DFT results

PBE gives a neutral O vacancy (site 2 of 2) in La1 Nb2 O8 Sc1 [I-4] (periodic cell with 24 atoms) a maximum atomic displacement in the host lattice of 0.241 angstrom.
r2SCAN gives a neutral Bi interstitial in CaZnBiF [P4/nmm] (32-atom cell) a maximum atomic displacement in the host lattice of 1.429 angstrom.
PBE+D3(BJ) gives the neutral Te self-interstitial in Ga1 La1 Te3 [P3m1] (periodic cell with 35 atoms) a maximum atomic displacement in the host lattice of 1.908 angstrom.
PBEsol predicts that a neutral Se vacancy in pyrite-type CdSe2 [Pa-3] (periodic cell with 24 atoms) has a maximum atomic displacement in the host lattice of 0.335 angstrom.